{"compound": "PdPtSb2Se2", "space_group": "Pca21", "method": "r²SCAN+rVV10", "magnetic moment per atom [μ_B/atom]": 0.00}
{"compound": "HgCd4Te5", "space_group": "R3m", "method": "HSE06+D3", "magnetic moment per atom [μ_B/atom]": 0.00}
{"compound": "As4Se3S3", "space_group": "Cm", "method": "r²SCAN+rVV10", "magnetic moment per atom [μ_B/atom]": 0.00}
{"compound": "Ag3As2O7", "space_group": "C2/c, monoclinic", "method": "DFT (r2SCAN)", "magnetic moment per atom [μ_B/atom]": 0.00}
{"compound": "Co5Pt4", "space_group": "C2/m, monoclinic", "method": "DFT (r2SCAN)", "magnetic moment per atom [μ_B/atom]": 1.24}
{"compound": "Mo26Au", "space_group": "Im-3m, cubic", "method": "DFT (r2SCAN)", "magnetic moment per atom [μ_B/atom]": 0.00}
{"compound": "Ni2CuAl3", "space_group": "Cmmm, orthorhombic", "method": "DFT (r2SCAN)", "magnetic moment per atom [μ_B/atom]": 0.00}
{"compound": "Ta2NiCuAl2", "space_group": "C2/m, monoclinic", "method": "DFT (r2SCAN)", "remark": "the magnetic order is undecided", "magnetic moment per atom [μ_B/atom]": 0.07}
{"compound": "TlAlW2O8", "space_group": "P-3m1, trigonal", "method": "DFT (r2SCAN)", "magnetic moment per atom [μ_B/atom]": 0.00}
{"compound": "NaBa4Sb3", "space_group": "Pnma, orthorhombic", "method": "r²SCAN+rVV10", "magnetic moment per atom [μ_B/atom]": 0.00}
{"compound": "kappa-aluminum oxide", "method": "hybrid DFT (HSE06)", "magnetic moment per atom [μ_B/atom]": 0.00}
{"compound": "MoPt2-type WPt2", "method": "DFT (PBEsol)", "magnetic moment per atom [μ_B/atom]": 0.00}